{"compound": "Y3Pd2Al4", "space_group": "C2/m", "method": "DFT-r2SCAN", "formation energy from the elements [eV/atom]": -0.75}
{"compound": "MgHfRh2", "space_group": "Fm-3m", "method": "DFT-r2SCAN", "formation energy from the elements [eV/atom]": -0.91}
{"compound": "La3InGa2", "space_group": "P4/mmm", "method": "DFT-r2SCAN", "formation energy from the elements [eV/atom]": -0.62}
{"compound": "Rb3Dy2TmO6", "space_group": "C2/m", "method": "DFT-r2SCAN", "formation energy from the elements [eV/atom]": -3.00}
{"compound": "Rb2CdUTe4", "space_group": "P2/m", "method": "r2SCAN+rVV10", "formation energy from the elements [eV/atom]": -1.00}
{"compound": "BaAgAu2Zn2", "space_group": "P-3m1", "method": "DFT-r2SCAN", "formation energy from the elements [eV/atom]": -0.44}
{"compound": "Bi2FeSbO8", "space_group": "Cmmm", "method": "r2SCAN+U", "formation energy from the elements [eV/atom]": -1.34}
{"compound": "Y8Ni", "space_group": "P-62m", "method": "DFT-r2SCAN", "formation energy from the elements [eV/atom]": -0.06}
{"compound": "CsRb4CuP2", "space_group": "P63/mmc", "method": "r2SCAN+rVV10", "formation energy from the elements [eV/atom]": -0.37}
{"compound": "YNiRh4Ga2", "space_group": "P4/mmm", "method": "DFT-r2SCAN", "formation energy from the elements [eV/atom]": -0.62}
{"compound": "Tl2Dy2NpS6", "space_group": "C2/m", "method": "r2SCAN+rVV10", "formation energy from the elements [eV/atom]": -1.74}
{"compound": "RbErTe4", "space_group": "P4/nbm", "method": "r2SCAN+rVV10", "formation energy from the elements [eV/atom]": -1.09}
{"compound": "Hf4AlGeN2", "space_group": "P-6m2", "method": "DFT-r2SCAN", "formation energy from the elements [eV/atom]": -1.18}
{"compound": "Tb2SiO4Se", "space_group": "Pbcm", "method": "DFT-r2SCAN", "formation energy from the elements [eV/atom]": -3.32}
{"compound": "Ni8GaGe2", "space_group": "Immm", "method": "DFT-r2SCAN", "formation energy from the elements [eV/atom]": -0.22}
{"compound": "Hf3MnRh2", "space_group": "P4/mmm", "method": "DFT-r2SCAN", "formation energy from the elements [eV/atom]": -0.65}